Si3ZrO8 [P-42m] was studied in GW (G₀W₀@HSE06), where its calculated band gap equals 6.53 eV.

Within WC, K3SeO4F [I4/mcm] is found to have a calculated smallest direct gap of 4.241 eV.

strontium hexafluoroplumbate(IV) [R-3] (in the BaPbF6 lattice) was studied in DFT-HSE06, where its calculated band gap equals 4.97 eV.

Within EAM (force field), TiAuAl [P63/mmc] (+0.75% biaxial strain in the (10-10) plane) is found to have an energy relative to the unstrained cell of 0.860 meV/atom and a mean in-plane stress, positive in tension of 1.018 GPa.

Within DFT-PBEsol, Cu2Au3Ge [Cmmm] (in the Cu2Au3Sn lattice) is found to have a density of states within about 0.2 eV of the Fermi level of 0.324 states/eV per atom.

Sr3Pd3Ga2Sn [Ima2] was studied in SevenNet-l3i5 (machine-learned potential), where its energy relative to the Amm2 order equals -1.989 meV/atom.

ZnHg5S2Te4 [P3m1] was studied in Stillinger-Weber (force field), where its volume equals 29.7 Å³/atom.

Within DFT-r2SCAN, Ir2CuAl [P4/mmm] is found to have an elastic constant C13 of 203.7 GPa, an elastic constant C33 of 366.0 GPa, an elastic constant C44 of 153.4 GPa, a Poisson's ratio (Hill average) of 0.311, a longitudinal speed of sound in a polycrystal of 5.191 km/s and a transverse speed of sound in a polycrystal of 2.719 km/s.

Ni5SnP [P4/mmm] was studied in DFT-PBEsol, where its elastic constant C33 equals 287.2 GPa, its elastic constant C44 equals 70.44 GPa, its Poisson's ratio (Hill average) equals 0.345, its longitudinal speed of sound in a polycrystal equals 5.766 km/s, its transverse speed of sound in a polycrystal equals 2.804 km/s and its elastic Debye temperature equals 409.5 K.

Mg7S5Se2 [R-3m] ((0001)-plane biaxial strain: -2.4%, cell clamped out of plane) was studied in MACE-MPA-0 (machine-learned potential), where its energy relative to the unstrained cell equals 12.55 meV/atom and its mean in-plane stress, positive in tension equals -4.791 GPa.

MgNbRh2 [Fm-3m] was studied in DFT-r2SCAN, where its formation energy equals -0.54 eV/atom.

Within DFT (LDA), CaPtO3 [Cmcm] (+2.25% shear strain between [100] and [010]) (remark: doubtful) is found to have a hole mass (harmonic mean over directions) of 1.946 m_e.